Crystal & Symmetry & System & Method & Remark & Result \\
\hline
Lu3TlC & Pm-3m & Si on the C site, substitution level 1/8 & DFT-PBEsol & doubtful & density of electronic states g(E) within roughly 0.4 eV on either side of the Fermi level 0.345 states/eV per atom \\
NiPS & Pca2_1 & neutral Ni vacancy, calculated in a cell of 24 atoms & HSE12s & - & density of electronic states g(E) within roughly 0.4 eV on either side of the Fermi level 0.333 states/eV per atom \\
A15 V3Ge & - & Ca on the vanadium site, substitution level 1/24 & r²SCAN+SOC & - & density of electronic states g(E) within roughly 0.4 eV on either side of the Fermi level 1.044 states/eV per atom \\
CsYbCoS3 & Cmcm & neutral Yb self-interstitial, calculated in a cell of 36 atoms & DFT-r2SCAN & 4f moments left out & density of electronic states g(E) within roughly 0.4 eV on either side of the Fermi level 0.399 states/eV per atom; spin polarization around the Fermi energy -16.32 %; net spin magnetic moment per cell 15.62 μB; maximum atom-resolved spin moment 2.443 μB \\